Calculated properties

Within BEEF-vdW, Zr2NbAu [P4/mmm, no. 123] is found to have a density of states within about 0.4 eV of the Fermi level of 1.044 states/eV per atom.
Ir2Cu2SO5 [Cm, no. 8] was studied in DFT-r2SCAN, where its density of states within about 0.4 eV of the Fermi level equals 0.550 states/eV per atom.
Y4AsSe3 [Pm-3m, no. 221] was studied in HISS, where its density of states within about 0.4 eV of the Fermi level equals 0.387 states/eV per atom.
Ni2CuTe2S4 [Cm, no. 8] was studied in HSE06+D3(BJ), where its density of states within about 0.4 eV of the Fermi level equals 0.383 states/eV per atom.
A substitutional selenium impurity at the phosphorus site in Zr5P2S4 [R-3m, no. 166] (1 in 6) was studied in HSE06+D3(BJ), where its density of states within about 0.4 eV of the Fermi level equals 0.281 states/eV per atom.
A neutral native tellurium interstitial in Sc3Te4 [Pbam, no. 55] (28-atom cell) was studied in DFT-PBEsol, where its density of states within about 0.4 eV of the Fermi level equals 0.321 states/eV per atom.
A substitutional arsenic impurity at the tin site in Ba2SnBiO6 [Fm-3m, no. 225] (1 in 4) was studied in r²SCAN-L, where its density of states within about 0.4 eV of the Fermi level equals 0.074 states/eV per atom.
The neutral platinum vacancy in ZrTa2Pt2Se10 [P-3m1, no. 164] (45-atom cell) was studied in r²SCAN+D3(BJ), where its density of states within about 0.4 eV of the Fermi level equals 0.334 states/eV per atom.
Within DFT-r2SCAN, Fe substituting for Al (site 4 of 4) in Ta2NbAl9 [I4/mmm] (1 in 36) is found to have a density of states within about 0.4 eV of the Fermi level of 0.210 states/eV per atom, a spin polarisation near the Fermi level of -12.81 %, a net spin moment of the cell of 4.1 μB and a largest spin moment on one atom of 3.185 μB.
Within r²SCAN+SOC, a substitutional silicon impurity at the boron site (next to 3 As and 1 P) in B4NP2As [Cm, no. 8] (1 in 16) is found to have a density of states within about 0.4 eV of the Fermi level of 0.119 states/eV per atom.
Within DFT (LDA), a neutral argon interstitial defect in Ba4LaSn3O12 [Im-3m, no. 229] (40-atom cell) is found to have a density of states within about 0.4 eV of the Fermi level of 0.547 states/eV per atom.
Within DFT (LDA), a neutral germanium antisite on the carbon site in Ge5Si2C [Cmm2, no. 35] (32-atom cell) is found to have a density of states within about 0.4 eV of the Fermi level of 0.066 states/eV per atom.
Within DFT-HSE06, La2Pt4Ga3Al [P-4m2, no. 115] is found to have a density of states within about 0.4 eV of the Fermi level of 0.567 states/eV per atom.
A substitutional gold impurity at the zinc site (6-fold site) in Cu2ZnO4 [R3m, no. 160] (1 in 4) was studied in DFT-r2SCAN, where its density of states within about 0.4 eV of the Fermi level equals 0.836 states/eV per atom.
A substitutional gallium impurity at the gold site in TiAu4 [C2/m, no. 12] (1 in 24) was studied in DFT-r2SCAN, where its density of states within about 0.4 eV of the Fermi level equals 0.689 states/eV per atom.
Mg5Sb [Cmmm, no. 65] was studied in HSE12s, where its density of states within about 0.4 eV of the Fermi level equals 0.353 states/eV per atom.
The neutral platinum vacancy (site 1 of 4) in ScFe2Pt9 [P4/mmm, no. 123] (24-atom cell) was studied in DFT-PBEsol (remark: not the ground state), where its density of states within about 0.4 eV of the Fermi level equals 0.945 states/eV per atom, its spin polarisation near the Fermi level equals -23.13 %, its net spin moment of the cell equals 17.01 μB and its largest spin moment on one atom equals 3.301 μB.
Within DFT-HSE06, MoSi7C8 [P3m1, no. 156] is found to have a density of states within about 0.4 eV of the Fermi level of 0.077 states/eV per atom.
Within r²SCAN+SOC, Ta5W2VC8 [Cm, no. 8] is found to have a density of states within about 0.4 eV of the Fermi level of 0.333 states/eV per atom.
Cd2Ir2Al3Sn [Cm] was studied in DFT-PBEsol, where its density of states within about 0.4 eV of the Fermi level equals 0.343 states/eV per atom and its energy of mixing from CdIrSn2 and CdIrAl2 in the Cmcm structure equals -11.58 meV/atom.
The neutral molybdenum vacancy in HfTiMoCu [P4mm, no. 99] (32-atom cell) was studied in DFT-PBEsol, where its density of states within about 0.4 eV of the Fermi level equals 0.946 states/eV per atom.
The neutral titanium vacancy in Sc4TiN5 [I4/mmm, no. 139] (50-atom cell) was studied in SCAN+rVV10, where its density of states within about 0.4 eV of the Fermi level equals 0.083 states/eV per atom.
CaFe2SiP [I4mm] was studied in r²SCAN+rVV10, where its density of states within about 0.4 eV of the Fermi level equals 0.716 states/eV per atom.
Within SCAN, a substitutional zirconium impurity at the tungsten site in W2B [I4/mcm, no. 140] (1 in 16) is found to have a density of states within about 0.4 eV of the Fermi level of 0.474 states/eV per atom.